Simulation summary

With DFT-r2SCAN, we obtain for a (010)-oriented AgPS surface (Pnma) (AgPS-terminated, with AgPS beneath, from the bulk band edges) an E_vac − E_CBM of 4.81 eV.
Calculations on the (11-1) surface of BaCaCuO3 (C2/m) (ending in Ca over 2 O, from the bulk band edges) with DFT-HSE06 yield an E_vac − E_CBM of 1.48 eV.